DFT results

With HSE06, we obtain for SrCuMnGe2 [C2] (remark: not the ground state; doubtful: it includes the strain energy of another functional's geometry) an energy relative to the I-4m2 ordering of 79.22 meV per atom.

With r2SCAN+D3(BJ), we obtain for CI2Se4 [Pna21] (remark: doubtful: it relaxed to a cell whose proportions differ from the given one's by over 8%) a harmonic mean of the directional hole effective masses of 2.165 m0.

Calculations on SbIn3S4Te2 [Cm] with PET-MAD-S 1.6 (machine-learned potential) yield an atomic volume of 32.6 Å3/atom.

Calculations on In3PAsSb [P3m1] with PBEsol yield a ΔH_f of -0.11 eV/atom.

With r2SCAN+rVV10, we obtain for Hf6CoS2 [P-62m] an electronic density of states near the Fermi level (within about 0.2 eV) of 0.479 states/eV per atom.

Calculations on WCu3Al2 [P63/mmc] with GAM yield an electronic density of states near the Fermi level (within about 0.4 eV) of 0.504 states/eV per atom.

With r2SCAN+rVV10+SOC, we obtain for Sr2AgHgBi2 [P3m1] (+0.75% biaxial strain in the (0001) plane) an electronic density of states near the Fermi level (within about 0.4 eV) of 0.236 states/eV per atom.

Calculations on ZrTiVN3 [P3m1] with r2SCAN yield a calculated E_g of 0.00 eV.

With r2SCAN, we obtain for AlCoF6 [R-3] a ρ of 3.725 g/cc, a mean nearest-neighbour distance of 1.817 angstrom, an a of 4.895 angstrom, a lattice parameter c of 12.88 angstrom and an Al-site bond length averaged over the 6 nearest neighbours of 1.804 angstrom.

With r2SCAN, we obtain for K2Li2HfS4 [C2/m] (+1.12% shear strain between [010] and [001]) (remark: doubtful) a harmonic mean of the directional hole effective masses of 0.769 m0.

Calculations on BaPbTi2O6 [Pmm2] with r2SCAN yield an atomic volume of 12.8 Å3/atom.

Calculations on C17H15NO4 [P1] (+2% biaxial strain in the (001) plane) with B3LYP yield a calculated E_g (direct) of 3.704 eV.